First-principles data

formula & space group & case & experiment & functional & remark & result \\
\hline
HfMoTiN₃ & Imm2, #44 & - & - & PBEsol & - & density 9.864 g/cm^3; mean nearest-neighbour distance 2.134 Å; a 3.044 Å; cell length b 4.335 Å; unit cell dimension c 9.296 Å; mean Mo-site bond distance (CN = 6) 2.200 Å \\
V₆PtSi & Pm3̄, #200 & -0.75% equibiaxial strain in (001) & - & PBE & - & density 8.217 g/cm^3; mean nearest-neighbour distance 2.403 Å; distance from silicon to the closest atom in its first coordination shell 2.632 Å; maximum distance from Si to its first-shell neighbors 2.656 Å; ε_zz (z normal to the (001) plane) 0.620 % \\
CaFeO2 & Cmmm & - & - & PBE & not the ground state & density 4.418 g/cm^3; mean nearest-neighbour distance 2.274 Å; a 6.614 Å; cell length b 9.097 Å; unit cell dimension c 3.197 Å; mean Ca-site bond distance (CN = 6) 2.291 Å \\
HgPbSSe & R3m, #160 & - & - & PBE & - & density 8.325 g/cm^3; a 4.212 Å; unit cell dimension c 20.21 Å; mean Hg-site bond distance (CN = 6) 2.891 Å \\
spinel CdLu₂S₄ & - & - & density = 5.85 g/cm³ (spinel), a = 11 Å (spinel) & PBEsol & - & density 5.967 g/cm^3; mean nearest-neighbour distance 2.559 Å; a 10.96 Å; mean Cd-site bond distance (CN = 4) 2.520 Å \\
TaRu₂Co & P4/mmm, #123 & - & - & PBE & - & density 13.18 g/cm^3; mean nearest-neighbour distance 2.700 Å; a 3.818 Å; unit cell dimension c 3.820 Å; mean Ta-site bond distance (CN = 12) 2.700 Å \\
HfV₂Nb₂N₅ & R3m, #160 & - & - & r²SCAN & - & density 8.829 g/cm^3; mean nearest-neighbour distance 2.144 Å; a 3.061 Å; unit cell dimension c 37.30 Å; mean V-site bond distance (CN = 6) 2.102 Å \\
ScSb₃SeTe₅ & Cm, #8 & - & - & PBE+D3(BJ) & - & density 6.420 g/cm^3; mean nearest-neighbour distance 2.863 Å; a 14.40 Å; cell length b 4.095 Å; unit cell dimension c 9.921 Å; ∠(a, c) of the conventional cell 94.92 deg \\
CuVSeTe & Pmm2, #25 & - & - & rev-vdW-DF2 & - & density 6.003 g/cm^3; mean nearest-neighbour distance 2.468 Å; a 3.804 Å; cell length b 3.924 Å; unit cell dimension c 5.949 Å; mean V-site bond distance (CN = 8) 2.631 Å \\
SnVSeTe3 & P3m1 & - & - & rev-vdW-DF2 & - & density 6.419 g/cm^3; mean nearest-neighbour distance 2.813 Å; a 3.643 Å; unit cell dimension c 14.21 Å; mean Sn-site bond distance (CN = 6) 3.001 Å \\
YLuSi₂O₇ & C2, #5 & - & - & r²SCAN & - & density 5.106 g/cm^3; mean nearest-neighbour distance 1.735 Å; a 6.824 Å; cell length b 8.901 Å; unit cell dimension c 4.728 Å; ∠(a, c) of the conventional cell 101.9 deg \\
Mg3ZnS4 & P4/mmm & - & - & LDA & - & density 3.347 g/cm^3; mean nearest-neighbour distance 2.519 Å; a 3.603 Å; unit cell dimension c 10.19 Å; mean S-site bond distance (CN = 6) 2.547 Å \\